Calculated properties

With r2SCAN meta-GGA, we obtain for manganese-doped InP (F-43m) with a dopant concentration of 6.1×10²⁰ atoms/cm³ (3.12% of the indium replaced) (periodic array of neutral dopants, at the undoped r2SCAN+rVV10 lattice, site symmetry -43m, no spin-orbit coupling) (remark: not checked against measurements) a dopant scattering strength for holes 0.23 eV from the band edge at scattering vector 0.53 Å⁻¹, as rms matrix element times cell volume of 110 eV Å³.

With r2SCAN+rVV10, we obtain for a Se vacancy with added 2 F near the interface of amorphous Al2O3 on monolayer WSe2 (1.6 Å into the monolayer WSe2 from interface 1) (remark: one site in one model; shallow levels aren't counted; the passivant doesn't stay bonded at the defect; includes a wider rearrangement of the stack) a most stable charge state for E_F at the valence band maximum of monolayer WSe₂ of 0.00 e and an energetically favored charge state for a Fermi energy at the bottom of the conduction band of single-layer WSe₂ of -3 e.

Calculations on cubic scandium trialuminide (space group Pm3̄m) (L12 structure, in biaxial tension in (111), equal strains in the plane, free along its normal) with r2SCAN meta-GGA (remark: not checked against measurements; approximate; only a few wavevectors were tested) yield an ideal strength (true stress, limited by phonon instability) of 12.8 GPa and an equibiaxial engineering strain at the onset of instability of 10.7 %.

With RPBE on rescaled r2SCAN geometries, we obtain for the Cu-S pair (Cu on Ru's site and S on Ru's site) in Ru (space group P63/mmc) (96-site supercell, 3.42 Å apart, on lattice sites 3.79 Å apart, sharing 4 host neighbours) (remark: the same calculation in r2SCAN missed its lab check on indium's pairs in Cu and Ag) a binding energy of the complex (positive if association is favoured) of 0.071 eV.

With r2SCAN+rVV10, we obtain for the band of the O-H stretch of hydrogen-bonded OH bonded to Si (the lower in wavenumber of 2 such; one mode per cell) at the reacting site before the step O-Ru(C5H5)(CO)2* + H2O → O-Ru(OH)(CO)2* + CpH (earlier: RuCpEt(CO)2 binds at O-H and loses Et as C2H6) on low-cristobalite SiO₂(101) (single-silanol coverage: 4.9 nm⁻²) (1.6 nm² cell) (remark: not checked against measurements) an infrared intensity I_⊥ (per cell, field perpendicular to the surface plane) of 23 km/mol.

With PBEsol ΔSCF on HSE06 geometries, we obtain for an O atom (bonded to 3 Hf at 2.02 to 2.29 Å; 2.5 Å from the defect's centre; 4.5 Å into the amorphous HfO2 from the SiO2/HfO2 interface nearest the channel's lower face) at an O vacancy (charge 0; 4.8 Å into the amorphous HfO2 from the SiO2/HfO2 interface nearest the channel's upper face) in a stack of HfO₂/SiO₂/Si(110) (remark: atoms' shifts narrowly missed their lab check; one small model of the interface) an O 1s core-level shift relative to the same atom in the defect-free structure of 0.17 eV, an initial-state component of the O 1s CLS vs. the same atom in the defect-free cell of 0.29 eV and an O 1s chemical shift due to final-state effects, relative to the same atom in the defect-free system of -0.12 eV.

With r2SCAN meta-GGA, we obtain for a vacancy–hydrogen defect pair (Vac(Si)–Hᵢ) in 4H-silicon carbide (space group P6₃mc) (on the quasi-cubic site of Si, net spin 1 μB at charge -2 and 0 μB at charge -3) (remark: such energies were too low in their lab check) a vertical defect-to-conduction-band transition energy, initial charge -3 of 0.65 eV and a vertical PL energy, valence band hole captured by the defect at q = -3 of 1.96 eV.

With harmonic transition-state theory on r2SCAN+rVV10//rev-vdW-DF2, we obtain for the reaction MoO2(acac)2* → MoO2(acac)* + acac* on Mo(110) precovered with 24.0 B per nm² (1.75 nm² cell, acac: acetylacetonate) (remark: the same calculation in rev-vdW-DF2 missed its lab check on clean surfaces' barriers; the search may have missed a lower arrangement of the layer; the saddle is mainly another motion than the bond's breaking; may be too fast, as any rise to the separated fragments isn't counted) a log10 of the reactive sticking probability at 300 °C of 0.0.

Calculations on the band of the O-H stretch of OH bonded to two Hf (one mode per cell) at the reacting site before the step O-MoF5* + H2O → O-MoF4(OH)* + HF (earlier: MoF6 binds at O-H and loses F as HF) on hydroxylated monoclinic HfO2(-111), with 2.3 terminal OH and 2.3 bridging OH per nm² (1.3 nm² cell) with r2SCAN+rVV10 (remark: not checked against measurements; other bonds also changed, which the equation doesn't show) yield an infrared intensity I_⊥ (per cell, field perpendicular to the surface plane) of 39 km/mol.

Calculations on an O atom (bonded to 4 Zn; 3.67 Å from the defect) at an O vacancy (charge +2; the missing O was bonded to 1 Ga and 2 Zn; nearest metals Zn at 2.4 Å, Ga at 2.4 Å, Zn at 3.0 Å, Zn at 3.2 Å and Zn at 3.5 Å) in non-crystalline Ga-Zn oxide of metal composition Ga:Zn = 1:2 with HSE06 on r2SCAN geometries (remark: such values missed their lab check; a learned potential made the glass) yield a nuclear quadrupole coupling constant C_Q of ¹⁷O of -2.76 MHz.

Calculations on a strontium–tungsten defect pair (Sr(Hf)–W(Hf)) in HZO (space group Pc) (polar orthorhombic phase, Hf and Zr in alternate (001) planes, charge -2, spin 1, about C1 symmetry, nucleus: Hf with 7 O at 2.04 to 2.25 Å, 3.49 Å from the atom with the most spin) with PBEsol on HSE06 geometries (remark: hardly checked against measurements for such a metal; the isotropic part lacks core polarization) yield a ¹⁷⁷Hf isotropic hyperfine parameter a_iso of 7.33 MHz and an axial part (A∥ − A_iso)/2 of the ¹⁷⁷Hf hyperfine tensor of 0.41 MHz.

With transition-state theory on RPBE with PBEsol's prefactor, we obtain for a single Ti adatom at an A step (with a square microfacet) of Pt(111) (remark: the same calculation in r2SCAN+rVV10 missed its lab check on barriers; the prefactor is assumed, and may be tenfold off; only a scale, as the barrier is under 3 kT) an exchange rate per path for step descent at 100 °C of 2.5e+11 s⁻¹, an exchange rate per path for step descent at 250 °C of 5.6e+11 s⁻¹ and an exchange rate per path for step descent at 400 °C of 8.7e+11 s⁻¹.

With PBEsol ΔSCF on r2SCAN geometries, we obtain for a tantalum-on-gallium substitution in gallium(III) phosphide (charge +2, atom: Ga with 4 P at 2.35 to 2.43 Å, 3.9 Å from the defect) (remark: such values missed their lab check, which had only other elements; one k-point can split like atoms by about 0.3 eV) a binding-energy shift of the Ga 2p photoemission peak from its position in the defect-free material of 0.58 eV.

With HSE06 hybrid DFT, we obtain for bromine in an interstitial position in zinc(II) oxide (in the lowest form on its migration path) (remark: a rival form or path lies close; not checked against measurements) a lowest eigenvalue of the elastic dipole tensor in charge state -1, with the Fermi level at the VBM (positive for lattice expansion) of 21.4 eV, an intermediate principal double-force moment of the defect (elastic dipole, positive = expansive), charge -1, Fermi level at the top of the valence band of 21.8 eV and a P_1 in the -1 charge state for E_F = E_v (elastic dipole principal values ordered P_1 ≥ P_2 ≥ P_3, positive for dilatation of the crystal) of 25.0 eV.

Calculations on the gas-phase formation of WO₂(C₂H₅)Cl and Al(C₂H₅)₂Cl from WO₂Cl₂ and Al(C₂H₅)₃ via ligand exchange with PBE0-D3(BJ)//ωB97X-D3(BJ) (remark: not checked against measurements) yield a ΔH_rxn at 298 K of -66.3 kJ/mol.

With G0W0@ωB97X-D3(BJ)//ωB97X-D3(BJ), we obtain for gaseous InCl2(dmae) (name: dichloro(2-dimethylaminoethoxo)indium) (remark: not checked against measurements) a BE of occupied level 14 (levels counted from the highest, degeneracies grouped) of 15.4 eV, a BE of occupied level 15 (levels counted from the highest, degeneracies grouped) of 15.9 eV, a BE of occupied level 16 (levels counted from the highest, degeneracies grouped) of 16.9 eV, a BE of occupied level 17 (levels counted from the highest, degeneracies grouped) of 17.7 eV, a BE of occupied level 18 (levels counted from the highest, degeneracies grouped) of 20.0 eV and a BE of occupied level 19 (levels counted from the highest, degeneracies grouped) of 21.9 eV.

With rev-vdW-DF2, we obtain for the MoCl₄* → MoCl₃* + Cl* step on Si-terminated Mo₃Si(110) at a CH₃ precoverage of 7.4 nm⁻² (1.35 nm² cell) (remark: this method missed its lab check on clean surfaces' barriers; the layer has a lower arrangement that the search missed; the layer rearranges into a higher form than its reference, and a lower one may exist) a forward barrier E_a,fwd, referenced to the adsorbed reactant of 1.00 eV and a saddle-point energy with respect to the gaseous reactant of 0.66 eV.

Calculations on a C atom (bonded to 2 H and 2 C; one of 2 alike) of intact adsorbed Mg(EtCp)2 on hydroxylated α-Al2O3(0001), with 15.3 bridging OH per nm² (coverage 0.73 per nm²) with r2SCAN on r2SCAN+rVV10 geometries (remark: partly dissociated, with a bond stretched by over 18%) yield a ground-state QTAIM charge of C of 0.08 e, a net Bader charge of the core-ionized carbon atom, core-hole charge included of -1.08 e, a gain in QTAIM electron population of the adsorbate due to the core hole (exaggerates the charge transfer) of 0.07 and a max–min spread in initial-state C 1s chemical shifts among like atoms of 0.12 eV.

Calculations on the gas-phase abstraction reaction of Br atoms with Al(CH₃)₂Cl to give Al(CH₂)(CH₃)Cl and HBr with transition-state theory with Eckart tunneling on CCSD(T)//ωB97X-D3(BJ) (remark: this method's rates of abstraction were about tenfold off measurements; the pair may be trapped as a complex; its basis overbinds saddles with such heavy atoms, so the barrier is probably too low) yield a log10 k_HPL at 100 °C (k in cm³/molecule/s) of -16.5, a log10 k_HPL at 200 °C (k in cm³/molecule/s) of -15.4, a log10 k_HPL at 300 °C (k in cm³/molecule/s) of -14.6 and a log10 k_HPL at 400 °C (k in cm³/molecule/s) of -14.0.

With r2SCAN on HSE06 geometries, we obtain for a ruthenium-on-titanium substitution in rutile (titania) (charge +1, spin 3/2, about D2h symmetry, nucleus: Ti with 6 O at 1.93 to 2.02 Å, 3.59 Å from the atom with the most spin, mean of 4 alike) (remark: not checked against measurements) a ⁴⁷Ti quadrupolar coupling constant of -19.8 MHz.

Calculations on the reaction Ir(hfac)(CO)2* → Ir(hfac)(CO)* + CO* on Ir(211) precovered with 2.2 Si per nm² (1.82 nm² cell, hfac: hexafluoroacetylacetonate) with r2SCAN+rVV10//rev-vdW-DF2 (remark: the same calculation in rev-vdW-DF2 missed its lab check on clean surfaces' barriers; it binds differently on the clean surface; the top lies below the separated reactants or products) yield an E_TS(covered) − E_TS(clean), both relative to the gas phase of 0.76 eV.

Calculations on an O atom (bonded to 3 In and 1 Zn; 3.17 Å from the defect) at an O vacancy (charge +2; the missing O was bonded to 2 In and 2 Zn; nearest metals Zn at 2.2 Å, In at 2.3 Å, In at 2.5 Å, Zn at 2.5 Å and In at 3.4 Å) in a-InGaZnO (In:Ga:Zn = 10:1:1) with HSE06 on r2SCAN geometries (remark: such values missed their lab check; a learned potential made the glass) yield a nuclear quadrupole coupling constant C_Q of ¹⁷O of -1.77 MHz.

With harmonic transition-state theory on rev-vdW-DF2, we obtain for the reaction Rh(acac)(cod)* → Rh(CH3C(O)CHC(CH2)O)(cod)* + H* on Rh(111) precovered with 5.7 CO per nm² (1.57 nm² cell, acac: acetylacetonate, cod: 1,5-cyclooctadiene) (remark: this method missed its lab check on clean surfaces' barriers; may be too fast, as any rise to the separated fragments isn't counted) a log10 of the forward rate coefficient in s⁻¹ at 200 °C of 9.6, a log10 of the forward rate coefficient in s⁻¹ at 300 °C of 10.2 and a log10 of the forward rate coefficient in s⁻¹ at 400 °C of 10.7.

With r2SCAN+rVV10, we obtain for argon in an interstitial position in cubic Al₄Sb₃As (space group P4̄3m) (an ordered alloy) a QTAIM charge of the Ar atom with the defect in the 0 charge state of -0.21 e.

With HSE06 on r2SCAN geometries, we obtain for an O atom (bonded to 3 Ga; 2.07 Å from the defect) at an O vacancy (charge +2; the missing O was bonded to 4 Ga; nearest metals Ga at 2.1 Å, Ga at 2.2 Å, Ga at 2.3 Å, Ga at 2.5 Å and Ga at 3.4 Å) in a-Ga₂O₃ (remark: such values missed their lab check; a learned potential made the glass) a nuclear quadrupole coupling constant C_Q of ¹⁷O of 5.07 MHz.

Calculations on the gas-phase protolysis of the hafnium complex Hf(N(CH₃)₂)4 by H₂O₂ to give Hf(N(CH₃)₂)3(OOH) + HN(CH₃)₂ with ωB97M-V//ωB97X-D3(BJ) (remark: this method missed its lab check on activation energies; part of the path wasn't followed, so the barrier may be higher) yield a 298 K activation enthalpy for the singlet channel measured from the separated-reactant asymptote of -57.6 kJ/mol.

With RPBE on r2SCAN geometries, we obtain for a recoiling Sb atom in cubic gallium antimonide (space group F4̄3m) (bonded to 4 Ga, 144-atom cell at 0 K, kicked about 3° off [-1-1-1], 3° from pointing at a bonded neighbour, on a line that passes 0.1 Å from the Ga atom 2.6 Å ahead, one trajectory after a recoil of 8.29 eV) (remark: not checked against measurements) a stored defect energy after relaxation of 3.14 eV.

With r2SCAN ΔSCF on HSE06 geometries, we obtain for an O atom (bonded to 2 Ga at 1.84 to 1.88 Å and 1 In at 2.07 Å; 4.5 Å from the defect's centre; 4.3 Å into the amorphous InGaZnO4 from the other interface) at an O vacancy (charge +2; 6.5 Å into the amorphous InGaZnO4 from the interface) in a stack of a-HfO₂-coated a-InGaZnO₄ (remark: atoms' shifts narrowly missed their lab check; one small model of the interface) an oxygen 1s binding energy minus its average over the interior of the amorphous InGaZnO₄ lacking the defect of 0.54 eV.

Calculations on an Al vacancy near the interface of pseudomorphic Al0.25Ga0.75N on GaN(0001) (3.5 Å into the Al0.25Ga0.75N from interface 2, the N face, (000-1), of GaN against Al0.25Ga0.75N, at a site bonded to 4 N) with HSE06 hybrid DFT (remark: one site in one model; this method missed its lab check) yield an isotropic part of the 14N hyperfine tensor at the atom with the largest spin, charge state -2 of 38.1 MHz.

Calculations on V_O–2Cl complex near the interface of a-SiO₂ on a-InGaZnO₄ (1.3 Å into the amorphous InGaZnO4 from interface 1) with HISS (remark: one site in one model; includes a wider rearrangement of the stack; its depth differs with its charge; the same calculation in HSE06 missed its lab check) yield a Fermi level above the amorphous InGaZnO₄ VBM at which charge states +2 and 0 have equal formation energy of 2.17 eV.

With DFT (PBEsol), we obtain for the band of the antisymmetric N-C stretch of CH3 bonded to N (the higher in wavenumber of 2 such; 2 modes per cell) at the reacting site after the step N-H* + Hf(NMe2)4 → N-Hf(NMe2)3* + HNMe2 on AlN(101̄0) surface with each top-layer Al capped by one NH₂ and each top-layer N by one H (0.9 nm² cell) (remark: not checked against measurements; the product may have lower forms) an infrared intensity I_⊥ (per cell, field perpendicular to the surface plane) of 17 km/mol.

With RPBE, we obtain for a single Pt adatom at an A step (with a square microfacet) of Hf(0001) (remark: the same calculation in r2SCAN+rVV10 missed its lab check on metal adatoms; the program warned about an electronic state; the slab's magnetism may be an artefact) a ΔE_ads at the bottom of the step, from the free atom (negative for exothermic adsorption) of -7.273 eV.